DFT results

When the initial uptake of (1-ethyl-1,4-cyclohexadiene)(ethylbenzene)ruthenium after the inhibitor butylphosphonic acid (100 Pa; a layer with a one-molecule gap in each cell wherever it stays, which leaves SiOCH with none) on bare Ru(0001) vs. methylated a-SiO₂ as a SiOCH model (2.8 nm⁻² Si-CH₃, 1.4 nm⁻² OH) (P_prec = 10 Pa) is calculated with transition-state theory on r2SCAN+rVV10 (no better than guessing on published processes) (remark: this method missed its lab check on sticking probabilities; first steps on ideal surfaces, not a film's selectivity; one patch of a glass that a learned potential made; the limits are for a further step that takes 1 s or no time; the slab may have a lower form; this approach missed its lab check on selectivity; uptake on Ru(0001) may be too low; uptake on SiOCH may be too low), the lower limit of log10 of the uptake rate on Ru(0001) over that on SiOCH (150 °C) is -42.2, the lower limit of log10 of the uptake rate on Ru(0001) over that on SiOCH (250 °C) is -33.7, the upper limit of log10 of the uptake rate on Ru(0001) over that on SiOCH (150 °C) is -40.2 and the upper limit of log10 of the uptake rate on Ru(0001) over that on SiOCH (250 °C) is -29.6.